Simulation summary

Q: What does HSE06 on r2SCAN geometries give for Si3Ge (P-4m2) with In on 4.17% of the Si sites (1.5×10²¹ cm⁻³) (ordered alloy, periodic array of neutral dopants, site beside 2 Si and 2 Ge, at the undoped r2SCAN lattice, site symmetry mm2, no spin-orbit coupling) (remark: this method missed its lab check; another form is close in energy, and other methods may prefer it)?
A: The optical effective mass (undoped host with as many holes in rigid bands) is 0.375 m_e and the unscreened plasma energy (undoped host with as many holes in rigid bands) is 2.36 eV.

Task: estimate the LAK on r2SCAN geometries result for Si (Fd-3m) doped with 1.56 at.% substitutional In (7.7×10²⁰ cm⁻³) (periodic neutral impurities, r2SCAN lattice of the undoped host, spin-orbit coupling neglected) (remark: the same calculation in HSE06 missed its lab check).
Answer: optical effective mass (undoped host with as many holes in rigid bands) 0.380 m_e and unscreened plasma energy (undoped host with as many holes in rigid bands) 1.68 eV